Calculated properties

Compound  Space group  System  Functional  Remark  Result
trigonal Ta2Si3C5  P3m1, no. 156  under uniaxial strain of +0.75% in the [0001] direction  GGA-PBE  -  calculated electronic band gap 0.00 eV
monoclinic ordered Sn0.5Si0.5O2  C2/m, no. 12  (100)-plane biaxial strain: +2%  GGA-PBEsol  doubtful  reciprocal of the direction-averaged inverse hole effective mass 3.185 m_0
tetragonal SrCaMoWO8  I-4, no. 82  -  HSE06@PBE  -  calculated Eg^dir 5.527 eV
HfTi3O8  Cmmm  -1.5% biaxial strain in the (100) plane  SevenNet-l3i5+D3(BJ) (machine-learned potential)  -  ΔE vs. the undeformed cell 8.872 meV/atom; average in-plane normal stress (+ tensile, − compressive) -8.845 GPa